First-principles data

## zinc-blende GaN [F-43m]
GW (G₀W₀@PBE) results
theoretical Eg^dir: 2.437 eV
experimental value: band gap 3.3 eV (cubic)